Simulation summary

We ran DFT (r2SCAN) on an O atom (bonded to 2 In and 2 Zn; 3.78 Å from the defect) at an O vacancy holding one H (charge +1; as H on metal; the missing O was bonded to 2 In and 1 Ga; nearest metals Ga at 1.8 Å, In at 2.3 Å, In at 2.4 Å, Ga at 3.3 Å and Zn at 3.4 Å) in low-density amorphous InGaZnO4 (4.75 g/cm³) (remark: such values missed their lab check; a learned potential made the glass) and found that its ¹⁷O C_Q is 4.34 MHz and its quadrupolar asymmetry parameter ηQ is 0.33.